Formula	Space group	System	Theory	Remark	Result
Ag2HgGe	F-43m	on the lattice of Ag2HgSn	DFT-PBEsol	-	nearest-neighbor distance averaged over all atoms 2.973 Å; mean distance between the germanium site and the 8 closest atoms 2.973 Å
Ge3 N8 Si3	Imm2	(001) biaxial strain, ε∥ = +2%, ε⊥ = 0	DFT-PBE	-	nearest-neighbor distance averaged over all atoms 1.893 Å; distance from germanium to the closest atom in its first coordination shell 1.896 Å; maximum distance from Ge to its first-shell neighbors 2.030 Å
ZnSiN2	P3m1	+2.4% biaxial strain in the (0001) plane, other dimensions held	DFT-PBE	-	nearest-neighbor distance averaged over all atoms 1.812 Å; distance from zinc to the closest atom in its first coordination shell 1.981 Å; maximum distance from Zn to its first-shell neighbors 2.160 Å
Al1 N3 Sc2	R3	cell parameters taken from In2AlN3	DFT-PBEsol	-	nearest-neighbor distance averaged over all atoms 2.014 Å; mean distance between the scandium site and the 4 closest atoms 2.119 Å
MoO2 (molybdenum dioxide)	P4_2/mnm	cell parameters taken from HfO2	DFT-PBEsol	-	nearest-neighbor distance averaged over all atoms 2.017 Å; mean distance between the molybdenum site and the 6 closest atoms 2.083 Å
In2PAs	Pmn21	+1% uniaxial strain along [100], other dimensions held	DFT-PBE	-	nearest-neighbor distance averaged over all atoms 2.606 Å; distance from indium to the closest atom in its first coordination shell 2.585 Å; maximum distance from In to its first-shell neighbors 2.675 Å
RuCoNiAl6	P3m1	on the lattice of RuCoNiSi6	DFT-PBE	-	nearest-neighbor distance averaged over all atoms 2.351 Å; mean first-shell distance at the Al site 2.565 Å
As4 Ga3 In1	Cm	(100) biaxial strain, ε∥ = +1.6%, ε⊥ = 0	DFT-PBE	-	nearest-neighbor distance averaged over all atoms 2.540 Å; distance from arsenic to the closest atom in its first coordination shell 2.506 Å; maximum distance from As to its first-shell neighbors 2.661 Å
RbF (rubidium fluoride)	-	two-dimensional (2D) nanosheet	DFT (r2SCAN)	-	nearest-neighbor distance averaged over all atoms 2.764 Å; separation of the outermost nuclei along the surface normal 2.862 Å; unit-cell parameter a 3.910 Å; mean distance between the rubidium site and the 5 closest atoms 2.766 Å
FeOCl-type titanium nitride bromide	-	(001) biaxial strain, ε∥ = +1.5%, ε⊥ = 0	PBE+D3(BJ)	-	nearest-neighbor distance averaged over all atoms 2.212 Å; distance from titanium to the closest atom in its first coordination shell 2.012 Å; maximum distance from Ti to its first-shell neighbors 2.026 Å
LaTiO3 (lanthanum titanium trioxide)	P3m1	cell parameters taken from LaYO3	DFT-PBE	-	nearest-neighbor distance averaged over all atoms 2.127 Å; mean distance between the titanium site and the 4 closest atoms 2.110 Å
Cd1 Mn1 Te2	Pmmm	shear strain of +3.6% between the [010] and [100] directions	DFT-PBEsol	-	nearest-neighbor distance averaged over all atoms 2.862 Å; distance from tellurium to the closest atom in its first coordination shell 2.862 Å; maximum distance from Te to its first-shell neighbors 2.967 Å
t-hafnium oxide	-	-	DFT-PBE	doubtful	nearest-neighbor distance averaged over all atoms 2.064 Å; shortest interatomic distance involving Hf 2.064 Å
Ga4 Hg4 S1 Se7	P3m1	cell parameters taken from In4Ga4SSe7	r2SCAN+D3(BJ)	-	nearest-neighbor distance averaged over all atoms 2.559 Å; mean distance between the mercury site and the 4 closest atoms 2.682 Å
Ba2 O6 Ti1 Zr1	Pmm2	+1.5% [001] uniaxial strain, lateral dimensions fixed	DFT (r2SCAN)	-	nearest-neighbor distance averaged over all atoms 2.149 Å; distance from barium to the closest atom in its first coordination shell 2.834 Å; maximum distance from Ba to its first-shell neighbors 3.042 Å
Ge2 Pd6 Si1	P3	(0001) biaxial strain, ε∥ = +2.4%, ε⊥ = 0	DFT-PBE	-	nearest-neighbor distance averaged over all atoms 2.569 Å; distance from palladium to the closest atom in its first coordination shell 2.500 Å; maximum distance from Pd to its first-shell neighbors 3.535 Å